* tetragonal NiHfN (P4/nmm): PBE crystallographic density D_x 11.79 g/cm^3, energy relative to competing phases 11 meV atom⁻¹, energy of cohesion 6.58 eV atom⁻¹, electronic density of states at the Fermi level N(E_F) 0.59 per eV per atom
* tetragonal Mn5B2P (I4/mcm): r2SCAN volume 9.9 Å^3/atom